First-principles data

La7Rh3 (space group P63mc) was studied in DFT (r2SCAN), where its colour CIELAB (L*) equals 81, its colour CIELAB (a*) equals 0.00, its colour CIELAB (b*) equals 6 and its colour CIELAB (C*) equals 6. SnInPt2Sr (space group P4/nmm, no. 129) was studied in DFT (r2SCAN), where its colour CIELAB (L*) equals 82, its colour CIELAB (a*) equals -8, its colour CIELAB (b*) equals 12 and its colour CIELAB (C*) equals 14. PdSrSb2 (space group Cmcm, no. 63) was studied in r2SCAN+rVV10, where its colour CIELAB (L*) equals 74, its colour CIELAB (a*) equals 2, its colour CIELAB (b*) equals 11 and its colour CIELAB (C*) equals 11. Pd2RuMg8 (space group Immm, no. 71) was studied in DFT (r2SCAN), where its colour CIELAB (L*) equals 84, its colour CIELAB (a*) equals -4, its colour CIELAB (b*) equals 4 and its colour CIELAB (C*) equals 5. Within DFT (r2SCAN), ErPdSn (space group Pnma) is found to have a colour CIELAB (L*) of 73, a colour CIELAB (a*) of 3, a colour CIELAB (b*) of 9 and a colour CIELAB (C*) of 9. PtRhZr (space group P6_3/mmc, no. 194) was studied in DFT (r2SCAN), where its colour CIELAB (L*) equals 79, its colour CIELAB (a*) equals 0.00, its colour CIELAB (b*) equals 0.00 and its colour CIELAB (C*) equals 1. Within DFT (r2SCAN), Zn2Cu15La2 (space group R-3m, no. 166) is found to have a colour CIELAB (L*) of 83, a colour CIELAB (a*) of 3, a colour CIELAB (b*) of 6 and a colour CIELAB (C*) of 7. Sn4Ir3 (space group R-3m, no. 166) was studied in DFT (r2SCAN), where its colour CIELAB (L*) equals 74, its colour CIELAB (a*) equals 1, its colour CIELAB (b*) equals 5 and its colour CIELAB (C*) equals 5. PdRh5Hf6 (space group Immm, no. 71) was studied in DFT (r2SCAN), where its colour CIELAB (L*) equals 72, its colour CIELAB (a*) equals 14, its colour CIELAB (b*) equals 18 and its colour CIELAB (C*) equals 23. Within DFT (r2SCAN), Zr2FeNi3 (space group R-3m) is found to have a colour CIELAB (L*) of 81, a colour CIELAB (a*) of 1, a colour CIELAB (b*) of 2 and a colour CIELAB (C*) of 2. Within DFT (r2SCAN), Pt3LaSb (space group I4mm, no. 107) is found to have a colour CIELAB (L*) of 76, a colour CIELAB (a*) of -6, a colour CIELAB (b*) of 3 and a colour CIELAB (C*) of 6. Within DFT (r2SCAN), MgPtGe (space group F-43m) is found to have a colour CIELAB (L*) of 90, a colour CIELAB (a*) of -6, a colour CIELAB (b*) of 34 and a colour CIELAB (C*) of 35.